DFT results

Σ3 [1-10] (55-7)/(-1-13) asymmetrical tilt grain boundary in diamond-structure germanium
functional: GGA-PBEsol
remark: not checked against measurements; a lower structure may exist; may depend on the cell's size
excess energy of the grain boundary per unit area: 0.422 J/m2

amorphous InGaZnO4, O atom (neighbours Ga at 1.80 Å (which has 4 O), Zn at 1.93 Å (4 O), In at 2.09 Å (5 O)), defect-free, quenched sample 1, rearranged to a lower form, 1 eV broadening, energy scale calibrated to ZnO's measured peak
functional: r²SCAN with a full core hole
remark: not checked against measurements; a learned potential made the glass
O K-edge absorption intensity at the top of peak 1 of 3 (as a cross section): 0.85 Mb
oxygen K-edge photoabsorption cross section at peak 2 of 3: 1.01 Mb
photoabsorption cross-section σ at the 3rd of 3 O K-edge peaks: 0.37 Mb

amorphous In-Zn-O with In:Zn = 1:1, O atom (bonded to 3 In; 3.32 Å from the defect) at an O vacancy holding two H (charge 0; as two H on metals; the missing O was bonded to 4 In; nearest metals In at 2.1 Å, In at 2.1 Å, In at 2.3 Å, In at 2.5 Å and In at 3.5 Å)
functional: r²SCAN
remark: not checked against measurements; a learned potential made the glass; includes a lasting rearrangement of the glass; with the core hole its sign may differ
initial-state O 1s binding energy relative to the average for oxygen in the defect-free film: -0.44 eV
initial-state O 1s core-level shift (CLS) from the same atom's binding energy in the pristine structure: -0.01 eV

a-HfO2 with a surface OH coverage of 6.7 per nm², tetrakis(dimethylamido)hafnium adsorbed on a full inhibitor layer of trimethoxy(propyl)silane (bound by Si(nPr)(OMe)3 + H* → SiC5H13O2* + CH4O; 2.5 per nm²), less one molecule per cell,, 1.19 nm² cell
functional: HSE06-D3(BJ)//r²SCAN+rVV10
remark: not checked against measurements; one patch of a glass that a learned potential made
energy of molecular adsorption, with negative values meaning bound: -1.02 eV

CHCHCHC* + O* → CCHCHC* + OH* on Mo(110)
functional: optB88-vdW//rev-vdW-DF2
remark: the same calculation in rev-vdW-DF2 missed its lab check
energy barrier measured from the isolated adsorbed reactants: 1.40 eV

Cu (copper) (Fm-3m, no. 225), brittle cleavage along a (111) sheet of Ni solutes occupying Cu lattice sites, 4.52 Ni per nm² or 1 per 4 primitive cells of the plane, neutral cell, cut between atomic planes 2.06 Å apart
functional: r²SCAN
decohesion energy without relaxation at a separation of 0.25 Å beyond the equilibrium interplanar spacing: 0.307 J/m2
decohesion energy without relaxation at a separation of 0.45 Å beyond the equilibrium interplanar spacing: 0.764 J/m2
decohesion energy without relaxation at a separation of 0.65 Å beyond the equilibrium interplanar spacing: 1.239 J/m2
decohesion energy without relaxation at a separation of 0.9 Å beyond the equilibrium interplanar spacing: 1.762 J/m2
decohesion energy without relaxation at a separation of 1.4 Å beyond the equilibrium interplanar spacing: 2.496 J/m2
decohesion energy without relaxation at a separation of 2.2 Å beyond the equilibrium interplanar spacing: 3.057 J/m2

clean TiN(100), reaction Mo(NMe2)4 → C8H23MoN4* + H* (by C-H scission, on the surface's metal atoms; Mo(NMe2)4 = tetrakis(dimethylamido)molybdenum) at a full inhibitor layer of aniline (bound by aniline → C6H6N* + ½ H2; 4.5 per nm²), less one molecule per cell,, 1.78 nm² cell, gas at 10 Pa
functional: transition-state theory on r²SCAN+rVV10
remark: not checked against measurements; from a constrained structure, not a true saddle; with estimated vibrations
Arrhenius activation energy for reaction from the adsorbed state (250 °C): 1.62 eV
lg(A/s⁻¹) for the forward reaction of the adsorbed reactant, T = 250 °C: 8.0
base-10 logarithm of the unimolecular rate constant from the adsorbed state in s⁻¹ at 250 °C: -7.6
log10 γ (γ = reaction probability per collision) at 250 °C: -19.9

wurtzite-type ZnO with beryllium substituted on 50% of the cation sites, stress-free, one quasi-random Zn24Be24O48 cell, lowest unconstrained path found for polarization reversal in 48 formula units
functional: r²SCAN+rVV10
V‡ per cation site: 18.58 Å3
lattice parameter ratio c/a of the transition-state structure: 1.657
calculated E_gap (at the transition state): 3.0 eV

Ni3Al (trinickel aluminide) (Pm-3m, no. 221), O in an interstitial position (O_{i}), most stable site, O next to 4 Ni and 2 Al, O taken from O2 gas
functional: RPBE on rescaled r²SCAN geometries
remark: not checked against measurements; run without spin, though r2SCAN would give the crystal moments
energy of solution ΔE_sol (ZPE not included): 0.02 eV
ZPE-corrected solution energy (ZPE from r2SCAN): 0.06 eV

appearance of Cl⁺ from gaseous ScCl3(OH2) under electron impact (co-products: ScCl2(OH2) + 2 e⁻)
functional: r²SCAN-D4//ωB97X-D3(BJ)
remark: not checked against measurements
Eth (thermochemical, 0 K): 18.29 eV

OSG network (SiCOH) of composition Si22C22O33H66 with as many CH3 groups as silicon atoms, one CO molecule, at one cell's lowest site, centred 2.31 Å from the nearest atom of the undisturbed glass, closest contact O to H 2.62 Å
functional: PBE0-D3(BJ) on r²SCAN+rVV10 geometries
remark: not checked against measurements; the glass is a bond-switching model
gas insertion energy E_ins (w.r.t. the free gas, negative for binding): -0.22 eV

one Ag atom on free-standing monolayer 1H-MoS2 with a vacancy of one Mo and all its six S neighbours
functional: rev-vdW-DF2 on r²SCAN+rVV10 geometries
remark: the same calculation in r2SCAN+rVV10 missed its lab check; the empty opening is metastable
E_bind at the most favourable binding site, free-atom reference, positive when bound: 4.41 eV
energy at the most stable site relative to an adatom on the pristine sheet: -3.70 eV

solid C14H42Si7 (SMILES C[Si](C)(C)[Si]1([Si](C)(C)C)[Si](C)(C)[Si](C)(C)[Si](C)(C)[Si]1(C)C), molecular crystal, space group C2, 2 formula units per primitive cell
functional: rev-vdW-DF2
mass density: 1.043 g/cm3
lattice parameter (unique axis): 10.948 Å

substitutional defect F_Se in an unsupported 2H-WSe2 sheet one monolayer thick
functional: HSE06
remark: a charge is only barely stable
favored charge state with the Fermi energy at the gap centre: 0.00 e
maximum stable charge state: 1 e
lowest stable charge state: -1 e

the gas-phase ion-pair formation e⁻ + NbOCl3 → NbCl3⁺ + O⁻ + e⁻
functional: r²SCAN-D4//ωB97X-D3(BJ)
remark: not checked against measurements
Eth (thermochemical, 0 K): 14.04 eV

β-phase Si3N4(0001) with surface group densities of 6.0 nm⁻² (NH2) and 6.0 nm⁻² (NH), reaction N-HfCl2(NH2)* + NH3 → N-HfCl(NH2)2* + HCl (co-reactant's ligand exchange; following N-H* + HfCl4 → N-HfCl3* + HCl and then N-HfCl3* + NH3 → N-HfCl2(NH2)* + HCl; the grafted Hf is bonded to one N and three NH2 of the surface), 1.50 nm² cell
functional: transition-state theory on HSE06-D3(BJ)//r²SCAN+rVV10
remark: r2SCAN+rVV10 missed its lab check on barriers; the products lie above the transition state
log10 of the rate constant in s⁻¹ from an intermediate at 300 °C: 3.0
log10 of the rate constant in s⁻¹ from an intermediate at 400 °C: 4.4